Calculated properties

amorphous SiO2, reaction Si-O + H2O → Si-OH + H-O of one molecule with one Si-O bond, at one 1.63 Å bond picked for a low transition state, with the attacked Si bonded to 4 O, and the leaving O to 2 Si at an angle of 117° to the bond | r2SCAN on r2SCAN+rVV10 geometries (remark: the same calculation in r2SCAN+rVV10 missed its lab check on reaction energies; a learned potential made the glass; the attacked bond doesn't fully break) | reaction energy relative to the gas-phase molecule and the pristine glass (negative = exothermic): -0.03 eV